First-principles data

With rev-vdW-DF2, we obtain for Ni(tmeda)Cl2 adsorbed on Ni/Si-terminated NiSi(111) precovered with 2.6 Si per nm² (1.54 nm² cell, tmeda: tetramethylethylenediamine) (remark: an adsorbed state may be short-lived) a maximum Ni-Cl bond length within the adsorbate of 2.26 Å.